DFT results

Compound & Symmetry & System & Theory & Remark & Indium-115 isotropic HFC constant [MHz] & Anisotropic ¹¹⁵In hyperfine interaction constant b (A∥ = a + 2b) [MHz] \\
\hline
bixbyite indium(III) oxide & Ia$\bar{3}$ & Mo$_{In}$-V$_{In}$, charge +1, spin 1/2, on the In site with 6 O at a mean 2.18 Å and the In site with 6 O at a mean 2.19 Å, about C1 symmetry, nucleus: In with 6 O at 2.13 to 2.22 Å, 4.16 Å from the atom with the most spin & DD-PBE0 on HSE06 geometries & this charge is never the stable one; the isotropic part lacks core polarization & -17.7 & 0.76 \\